| Crystal | Symmetry | Theory | DOS near E_F (about ±0.2 eV) [states/eV per atom] |
|---|---|---|---|
| Zr4RhGe | I422 | r²SCAN+SOC | 0.925 |
| RhNbO4 | Cmmm | LDA | 0.308 |
| KIn4 | I4/mmm | optB88-vdW | 0.324 |
| CSi3 | Pmmn | HSE06 | 0.022 |